Simulation summary

perovskite BaTiO3 with 4 Sr for Ba and 4 Hf for Ti in 8 formula units, one quasi-random cell, stress-free, space group P1, pseudocubic axes a ≤ b ≤ c; PBEsol (remark: not checked against measurements; includes local shifts around the defects); average polar displacement of Ti along a: 0.060 angstrom; average polar displacement of Ti along b: 0.053 angstrom; average polar displacement of Ti along c: 0.062 angstrom
perovskite CaTiO₃ with 1 Ti replaced by Zn and 2 Ca by La in a supercell of 8 formula units, lowest arrangement found, stress-free, space group P1, pseudocubic axes a ≤ b ≤ c; r²SCAN+rVV10 (remark: not checked against measurements; the perovskite cell's tilts and polarity may come from its cation order; includes local shifts around the defects); average polar displacement of Ti along a: 0.001 angstrom; average polar displacement of Ti along b: 0.006 angstrom; average polar displacement of Ti along c: 0.058 angstrom